Compound & Symmetry & System & Theory & Nearest-neighbor distance averaged over all atoms [Å] & Film thickness t from the outermost nuclear positions [Å] & Shortest interatomic distance [Å] \\
\hline
Ag2ZnF5 & Cmcm & (001) surface, 5.3 Å film & r²SCAN & 2.056 & 2.959 & 1.921 \\